First-principles data

HfNi2Si2 in I4/mmm, Bi substituting for Ni, 1 in 10
functional: MACE-MPA-0 (machine-learned potential)
substitution energy: 4.75 eV

O12 Ta1 Ti5 in #12, S at the O position (site 2 of 5), 1 out of 24
functional: r2SCAN
substitution energy: 4.71 eV

perovskite YGaO3 in Pnma, C substituting for O (4-fold site), 1 in 24
functional: MACE-MPA-0 (machine-learned potential)
substitution energy: 7.78 eV

Al6 Cu1 Ni3 in #156, Au at the Cu position, 1 out of 4
functional: PET-OMat-S (machine-learned potential)
substitution energy: -0.15 eV

Ga1 Mg6 Zn1 in #69, Sn at the Mg position (next to 2 Ga, 8 Mg and 2 Zn), 1 out of 24
functional: HSE06
substitution energy: -0.11 eV

TlSe-type In0.5Ga0.5Te in #140, Rh at the Ga position, 1 out of 8
functional: HSE06
substitution energy: 1.38 eV

S1 Ti1 in #187, Cl at the S position, 1 out of 27
functional: MS-PBEl
remark: doubtful: it includes the strain energy of another functional's geometry
substitution energy: 1.64 eV

Cu1 O4 Se1 in #15, Ta at the Se position, 1 out of 6
functional: PBEsol
substitution energy: -5.69 eV

wurtz-stannite Cu2HgSiS4, Sn at the S position (site 1 of 3), 1 out of 16
functional: PET-OMat-S (machine-learned potential)
substitution energy: 2.05 eV

Se1 Ta2 in #129, Na at the Ta position (13-fold site), 1 out of 16
functional: HSE06
remark: doubtful: it includes the strain energy of another functional's geometry
substitution energy: 0.62 eV

Ba1 Cu2 O2 in #141, Au at the Cu position, 1 out of 12
functional: r2SCAN+rVV10
remark: doubtful: it includes the strain energy of another functional's geometry
substitution energy: 0.50 eV

C1 Cl1 O2 Pb1 in #12, Te at the Cl position, 1 out of 8
functional: HSE06
substitution energy: 2.85 eV

Au8 In3 in #12, Sn at the In position (next to 11 Au and 1 In), 1 out of 9
functional: r2SCAN+SOC
remark: doubtful: it includes the strain energy of another functional's geometry
substitution energy: 0.61 eV

La1 N4 Ni1 Zr2 in #63, Zn at the Ni position, 1 out of 4
functional: r2SCAN
substitution energy: -0.23 eV

delta-AuSn, Pd at the Au position, 1 out of 16
functional: PBEsol
substitution energy: -0.70 eV

La3Cu in Pnma, Sr substituting for La (15-fold site), 1 in 24
functional: WC
remark: doubtful: it includes the strain energy of another functional's geometry
substitution energy: 0.23 eV

Fe3 Ir1 Sc2 in #166, Mn at the Fe position, 1 out of 12
functional: r2SCAN
remark: doubtful
substitution energy: 0.14 eV

beta-BiTaO4, Nb at the Ta position (site 1 of 2), 1 out of 4
functional: HSE06
substitution energy: 0.74 eV

La1 O2 in #71, Zr at the La position, 1 out of 10
functional: HSE06
substitution energy: 1.60 eV

Pd5 Se4 in #14, S at the Se position (site 1 of 2), 1 out of 16
functional: PET-MAD-S 1.6 (machine-learned potential)
substitution energy: -0.05 eV

WC-type RuB, Ag at the Ru position, 1 out of 18
functional: MACE-MPA-0 (machine-learned potential)
substitution energy: 2.66 eV

As1 Ge1 Se1, P at the As position in a sheet, 1 out of 12
functional: HSE06
remark: doubtful: it includes the strain energy of another functional's geometry
substitution energy: 0.15 eV

Al5 Ga1 P3 Sb3 in #25, Ge at the P position (site 2 of 2), 1 out of 6
functional: HSE06
substitution energy: 2.03 eV

Cu5 Ge1 Pt2 in #55, Ag at the Pt position, 1 out of 8
functional: r2SCAN
substitution energy: 1.31 eV